Simulation summary

Task: estimate the HSE06 result for KScS2 [P63/mmc].
Answer: calculated bandgap 2.85 eV

Q: What does HSE06 give for C11H21N2O5P [P21]?
A: The calculated bandgap is 5.40 eV.

Q: What does r²SCAN+rVV10 give for Ba2GeTe3 [C2/c]?
A: The calculated bandgap is 1.91 eV.

Q: What does r²SCAN+U give for Cs2SrNiF6 [Fm-3m]?
A: The calculated bandgap is 5.54 eV.

Q: What does HSE06 give for Rh2O3 [R-3c]?
A: The calculated bandgap is 2.53 eV.
In the lab, it shows an optical gap of 1.22 eV (Rh2O3-I, corundum, indirect, weak transition near 830 nm, reflectance).

Task: estimate the HSE06 result for RbAuBr2Cl2 [C2/c].
Answer: calculated bandgap 2.43 eV

Task: estimate the HSE06 result for Zr3Br4Cl2 [P3m1].
Answer: calculated bandgap 1.04 eV

Q: What does GW (G0W0@r²SCAN) give for Ag3Sn2Ge3P6 [I-43m]?
A: The calculated bandgap is 0.57 eV.

Q: What does HSE06 give for C10H13ClN4O3 [P-1]?
A: The calculated bandgap is 4.91 eV.

Q: What does HSE06 give for CsScP2S7 [C2]?
A: The calculated bandgap is 3.13 eV.

Q: What does r²SCAN+rVV10 give for CsKPbBr4 [I4mm]?
A: The calculated bandgap is 2.56 eV.

Q: What does HSE06 give for BaSrMgP2 [Cmc21]?
A: The calculated bandgap is 1.80 eV.

Q: What does HSE06 give for NaErP4O12 [P21/c] (remark: 4f levels left out)?
A: The calculated bandgap is 7.69 eV.

Task: estimate the HSE06 result for Rb2Bi2PaS6 [C2/m].
Answer: calculated bandgap 2.05 eV

Task: estimate the r2SCAN result for Sc6RuAs2 [P-62m].
Answer: calculated bandgap 0.00 eV

Task: estimate the HSE06 result for C5H8N4O [P21/c].
Answer: calculated bandgap 5.13 eV

Task: estimate the r2SCAN result for Sc5NbCo6 [Immm].
Answer: calculated bandgap 0.00 eV

Q: What does HSE06 give for Hg3CdCl8 [R-3m]?
A: The calculated bandgap is 3.41 eV.

Task: estimate the HSE06 result for Tl2MoF5 [C2/c].
Answer: calculated bandgap 2.96 eV

Q: What does HSE06 give for AcCdPO [P4/nmm]?
A: The calculated bandgap is 2.00 eV.

Q: What does HSE06 give for Pr2CoPtO6 [P21/c] (remark: 4f levels left out)?
A: The calculated bandgap is 3.29 eV.

Task: estimate the r²SCAN+U result for K3MoF6 [Fm-3m].
Answer: calculated bandgap 3.57 eV

Task: estimate the HSE06 result for ZrTe2 [C2/m].
Answer: calculated bandgap 0.00 eV

Task: estimate the r²SCAN+rVV10 result for C9H8F7NSi [P-1].
Answer: calculated bandgap 2.92 eV